First-principles data

* CuAu-I ordered In0.5Ga0.5As (No. 115), Sn_In-H_i complex, In and Ga in alternate (001) planes (the real alloy is mostly random), charge 0, Cs symmetry: DFT-r2SCAN bond length H-Sn (at the defect, 64-site cell, one k-point) 1.815 Å, net spin moment 0 μB